Calculated properties

K3Sb(10-10)/CuGaSe2(101) heterojunction by r2SCAN+rVV10 with HSE06 band edges => valence band offset of K3Sb with respect to CuGaSe2 0.828 eV, conduction band offset of K3Sb with respect to CuGaSe2 0.332 eV
P-43m Cu3TaS4(110) on Pnma YScO3(100) by r2SCAN+rVV10 with HSE06 band edges => valence band offset of Cu3TaS4 with respect to YScO3 1.56 eV, conduction band offset of Cu3TaS4 with respect to YScO3 -1.90 eV
Fm-3m Cu(111) on Fm-3m Ca(111) by r2SCAN+rVV10 => ideal work of separation (W_sep) 2.25 J m-2, minimum distance across the interface d_min 2.72 Å, contact potential difference Φ(Cu) − Φ(Ca) 1.71 eV
C2/m CuAl(001) on I41/amd YSi2(001) by r2SCAN+rVV10 => ideal work of separation (W_sep) 3.25 J m-2, minimum distance across the interface d_min 2.31 Å, contact potential difference Φ(CuAl) − Φ(YSi2) -0.0243 eV